Simulation summary

Calculations on thermal Ru ALD (precursor: Ru(cymene)(chd), reactant: O3, substrate: Ru(0001)) (doses: 10 Pa for 2 s then 100 Pa for 10 s, with 5 s purges, chd: 1,3-cyclohexadiene, cymene: p-cymene) with a mean-field microkinetic model on r²SCAN+rVV10//rev-vdW-DF2 (worse than guessing on published processes) (remark: this model missed its lab check; the model has no sink for the precursor's carbon, so any that stays limits growth) yield a lower limit of the ALD temperature window (scanned from 50 to 400 °C) of 350 °C.